DFT results

Crystal; Space group; Case; Theory; Remark; Result; expt.
BaTiO₃; C222₁; barium-site lutetium (Lu_{Ba}) (site 1 of 2), 1 in 6; optB88-vdW; doubtful: it includes the strain energy of another functional's geometry; substitution energy E_sub 1.28 eV; -
Hf₃ZrS₄Se₄; P2/m; neutral selenium vacancy (V_{Se}) (next to 1 Hf and 2 Zr), 24-atom cell, from the pure elements; DFT-PBEsol; doubtful: it includes the strain energy of another functional's geometry; defect formation enthalpy ΔHf 3.49 eV; -
(0 1 0) Y₆C₂N surface; C2/m; 3.5 Å film; DFT (LDA); -; N(E) within ~0.2 eV of EF 1.099 states/eV per atom; -
LaCoBN; P4/nmm; (100) surface, 5.5 Å film; DFT-r2SCAN; -; surface energy σ 1.97 J m-2; -
MgMnVP₂O₈F₂; P-1; neutral phosphorus vacancy (Vac_{P}), 30-atom cell, from the pure elements; vdW-DF-cx; doubtful: it includes the strain energy of another functional's geometry; defect formation enthalpy ΔHf 5.54 eV; -
Hf₄Zn₅GaAl₆; Cm; far pair; SOGGA; doubtful: the average over energy may be far from the value at the Fermi level itself, and can even change the other way; N(E) within ~0.4 eV of EF 0.276 states/eV per atom; -
Cs₂ThCl₆; Fm-3m; cesium-site barium (Ba_{Cs}), 1 in 8; AM05; -; "calculated max. energy gap near EF 5.023 eV; calculated electronic gap between occupied and empty levels 0.000 eV"; -
(11-20) Ru₂Rh₂Co₃ surface; R3m; 6.5 Å film; DFT-r2SCAN; doubtful; surface energy σ 2.49 J m-2; -
CoNi₅; Cmmm; nickel-site palladium (Pd_{Ni}) (site 2 of 3), 1 in 30; DFT-r2SCAN; -; substitution energy E_sub 0.26 eV; -
Rb₂Mn₃O₄; P-1; manganese-site aluminum (Al_{Mn}) (site 2 of 2), 1 in 12; DFT-HSE06; not the ground state; substitution energy E_sub -1.85 eV; -
Ca₂MgPAs; Cmc2₁; -; DFT-r2SCAN; -; "a 4.218 Å; length of lattice vector b 15.94 Å; c 7.287 Å"; -
(11-20) RbZnP surface; P6₃/mmc; 4.1 Å film; DFT-PBEsol; -; ionization energy 2.98 eV; -
AlCoNiCu; Pmmm; -; HSE03; -; "N(E) within ~0.4 eV of EF 0.355 states/eV per atom; spin polarization ratio near the Fermi energy -7.53 %; maximum local spin moment 1.884 μ_B"; -
Ta2O3; R-3; -; DFT-r2SCAN; -; me* 1.77 m0; -
Ba₂PtAuAl₄; -; (010)-oriented film, about 8 Å thick (on the ordered crystal's own axes); DFT-PBEsol; -; "a 7.343 Å; length of lattice vector b 12.31 Å; average nearest-neighbor distance 2.684 Å; vertical height h between the lowest and highest atoms 6.526 Å"; -
Cr₂Fe₅; I4/mmm; -; DFT-r2SCAN; -; atomic volume 11.5 Å^3/atom; -
(1 1 0) Sc₄PS₄ surface; I4/m; 17.3 Å film; DFT-HSE06; -; calculated bandgap energy 0.00 eV; -
LaVO₃; -; (100)-oriented film, about 8 Å thick; PBEsol+DMFT; not the ground state; "max. long-lived d moment (PM state) 1.889 μ_B; largest instantaneous d-shell moment m_inst 2.127 μ_B"; -
TiCoPtGa; R3m; -; DFT-PBEsol; doubtful: the average over energy may be far from the value at the Fermi level itself, and can even change the other way; N(E) within ~0.4 eV of EF 0.518 states/eV per atom; -
(1 0 0) SrAg₂Al₂ surface; I4/mmm; 8.7 Å film; rev-vdW-DF2; -; workfunction 3.74 eV; -
(0 1 0) Ba₂AuCu surface; Amm2; 11.3 Å film; DFT-HSE06; -; workfunction 2.77 eV; -
TaMo₃Rh₂Co₂; Fmm2; -; PET-OMat-S (machine-learned potential); -; atomic volume 14.2 Å^3/atom; -
YAg₂Si₂; I4/mmm; neutral silicon self-interstitial (Siᵢ), 25-atom cell; DFT-PBEsol; -; N(E) within ~0.4 eV of EF 0.244 states/eV per atom; -
FeCr₂Se₄; C2/m; -; DFT-HSE06; doubtful: the run may have ended in a false, metastable or unconverged electronic or spin state; "N(E) within ~0.2 eV of EF 0.028 states/eV per atom; spin polarization ratio near the Fermi energy 90.24 %; maximum local spin moment 3.045 μ_B"; ordered moment = 3.4 μB (monoclinic, for Fe, neutron diffraction)
(0 1 0) CrAu₈Ag₂ surface; P-1; 9.8 Å film; HISS; "not the ground state; doubtful"; N(E) within ~0.2 eV of EF 0.193 states/eV per atom; -
Mg₂Hg₃Zn₂Te₇; Cm; -; DFT-PBEsol; -; "Voigt–Reuss–Hill shear modulus 15.21 GPa; Young's modulus E in the Hill approximation 40.70 GPa; Poisson's ratio (Hill) 0.338"; -
W2MoSe2Te4; P3m1; neutral Te vacancy (site 1 of 4), 36-atom cell; r²SCAN+rVV10; -; "mean outward relaxation of the nearest neighbours around the defect -0.092 Å; greatest distance moved by any host atom 0.115 Å"; -
InGaSe₃; C2/m; -; HSE06+D3(BJ); doubtful: it includes the strain energy of another functional's geometry; E_f -0.58 eV/atom; -
CdZn4S5; Imm2; (100) surface, 7.7 Å film; DFT (LDA); doubtful: it includes the strain energy of another functional's geometry; surface energy σ 0.68 J m-2; -
Ta₃W₃Mo; R3m; neutral molybdenum vacancy (V_{Mo}), 28-atom cell; DFT-r2SCAN; -; N(E) within ~0.4 eV of EF 0.714 states/eV per atom; -
CrZnSF₅; P1; neutral fluorine vacancy (V_{F}) (site 8 of 10), 32-atom cell; r²SCAN+rVV10; -; "total magnetic moment per cell 13 μ_B; maximum local spin moment 2.568 μ_B"; -
CrGaSe₃; P-1; gallium-site aluminum (Al_{Ga}), 1 in 6; rVV10; -; "total magnetic moment per cell 18 μ_B; maximum local spin moment 2.933 μ_B"; -